compound	case	functional	remark	core-level Hf 4f7/2 binding energy (from the vacuum level of the adsorbate-free surface, calibrated to one measured line) [eV]
a-HfO2 functionalized with OH at 6.7 groups/nm²	surface Hf atom (bonded to 6 O, and to N of the adsorbate; 3.3 Å below the adsorbate-free surface's top heavy atom) beside intact adsorbed N2H4, 0.84 nm⁻² coverage	PBEsol ΔSCF on r²SCAN+rVV10 geometries	its lab check passed, but had no case like this; one small patch, and a learned potential made the glass; its calibration, in a metal, may not carry over; less sure for a transition metal in a compound	20.44
α-cristobalite SiO2(101) with 4.9 single silanols per nm²	Hf atom (in C8H21HfN2; bonded to H and 2 N, and to 2 O of the surface) of the adsorbed product of the step O-Hf(NEt2)3* → O-HfH(NEt2)2* + EtN=CHMe (earlier: Hf(NEt2)4 binds at O-H and loses NEt2 as HNEt2), coverage 0.61 per nm²	r²SCAN ΔSCF on r²SCAN+rVV10 geometries	its lab check passed, but had no case like this; its calibration, in a metal, may not carry over; the product may have lower forms; less sure for a transition metal in a compound	20.87